{"compound": "3C-SiC", "system": "P substitutional on Si neighboring a Si vacancy defect, 3C polytype, charge -1, spin 1, about Cs symmetry, nucleus: Si with 4 C at 1.82 to 1.91 Å, 3.67 Å from the atom with the most spin", "method": "hybrid DFT (HSE06)", "remark": "the isotropic part lacks core polarization", "weakest principal silicon-29 hyperfine coupling [MHz]": 12.6, "intermediate-magnitude principal value of the ²⁹Si hyperfine tensor [MHz]": 12.6, "²⁹Si HF tensor principal value Aii (largest in magnitude) [MHz]": 12.9}
{"compound": "zircon (ZrSiO4)", "system": "oxygen divacancy, charge -3, spin 1/2, about C1 symmetry, nucleus: Si with 3 O at 1.70 to 1.73 Å, 2.75 Å from the atom with the most spin", "method": "hybrid DFT (HSE06)", "remark": "the isotropic part lacks core polarization", "weakest principal silicon-29 hyperfine coupling [MHz]": 48.0, "intermediate-magnitude principal value of the ²⁹Si hyperfine tensor [MHz]": 64.5, "²⁹Si HF tensor principal value Aii (largest in magnitude) [MHz]": 70.5}
{"compound": "diamond cubic Si", "space_group": "Fd-3m", "system": "substitutional Ge impurity neighboring a substitutional Te impurity, charge +1, spin 1/2, about C3v symmetry, nucleus: Si with 3 Si at 2.33 to 2.34 Å and 1 Te at 2.64 Å, 4.39 Å from the atom with the most spin, mean of 3 alike", "method": "hybrid DFT (HSE06)", "remark": "probably depends on the cell's size; sensitive to the k-mesh; the isotropic part lacks core polarization", "weakest principal silicon-29 hyperfine coupling [MHz]": -0.04, "intermediate-magnitude principal value of the ²⁹Si hyperfine tensor [MHz]": -0.07, "²⁹Si HF tensor principal value Aii (largest in magnitude) [MHz]": -26.4}